r2SCAN run on orthorhombic In2IrBa in Cmcm, (110) slab, 4.1-Å-thick slab finished: average nearest-neighbor distance ⟨dNN⟩ = 2.774 Å, extent of the slab's atomic coordinates along the surface normal = 2.964 Å, shortest interatomic distance = 2.638 Å
optPBE-vdW run on tetragonal La2MgSiO6 in I4/m, (100) slab, 10.7-Å-thick slab finished: calculated minimum direct band gap = 3.893 eV
r2SCAN+SOC run on NiAs-type TiSe in P6_3/mmc, (11-20) slab, 8.4-Å-thick slab finished: electron work function = 3.81 eV
HISS run on cubic WLuBa2O6 in Fm-3m, (110) slab, 11.7-Å-thick slab finished: calculated electronic band gap = 0.00 eV
r2SCAN run on monoclinic CaSrPbBaTe4 in P2/m finished: mass density = 5.429 g/cm3, average nearest-neighbor distance ⟨dNN⟩ = 3.318 Å, lattice parameter a = 8.185 Å, cell length b = 4.733 Å, c-axis lattice parameter = 8.226 Å, β angle of the conventional unit cell = 109.4 °
BEEF-vdW run on monoclinic Ni8Co4Y in C2/m, neutral Ni vacancy (14-fold site), 26-atom supercell finished: near-Fermi-level density of states (DOS, window half-width ≈ 0.4 eV) = 1.361 states/eV per atom, spin polarization near the Fermi level = -68.11 %, net spin magnetic moment per cell = 20.06 μB, largest local spin magnetic moment μ_spin = 1.664 μB
WC run on monoclinic Pb3SSe2 in P2_1/m, (010) slab, 8.5-Å-thick slab finished: ionization energy = 4.56 eV
HSE06 run on tetragonal Al4Ta2Zr in I4/mmm, neutral Zr antisite on the Al site, 28-atom supercell finished: near-Fermi-level density of states (DOS, window half-width ≈ 0.4 eV) = 0.387 states/eV per atom
r2SCAN run on orthorhombic CoFe2Mn in Pmm2, (110) slab, 5.7-Å-thick slab finished: electron work function = 4.02 eV
PBEsol run on monoclinic Al2InAs3 in Cc, In-site Ge, 1 in every 8 substituted (remark: doubtful) finished: energy of substitution = 1.07 eV
PBEsol run on In2NiCa, (001)-oriented film, around 8 angstroms thick, outermost indium swapped out for cadmium finished: electron work function = 3.95 eV
r2SCAN run on orthorhombic Al2CuIr in Cmme, (110) slab, 8.6-Å-thick slab finished: γ_surf = 1.77 J/m²